Simulation summary

Calculations on a Nb–H defect pair (Nb_W–H_i) in 2H-tungsten diselenide (P63/mmc) (2H polytype, at the measured lattice, charge 0, C2v symmetry, local vibrational mode: the highest of 4) with r2SCAN meta-GGA yield an isotope shift of the harmonic wavenumber (D in place of the defect's H) of -408.3 cm-1 and a harmonic H/D wavenumber ratio (D in place of the defect's H) of 1.411.